Computed values

GeSi₃O₈ (space group P3, No. 143), +2.4% biaxial strain in the (0001) plane by AM05 => strain energy Es 4.018 meV per atom, average in-plane stress (σxx + σyy)/2 (tensile > 0) 1.678 GPa
Ta₄WC₅ (space group I4/m, No. 87), +4.5% uniaxial strain along [001], other dimensions held by PET-OMAD-S (machine-learned potential) => strain energy Es 37.17 meV per atom, stress along the uniaxial loading direction (positive for tension) 22.58 GPa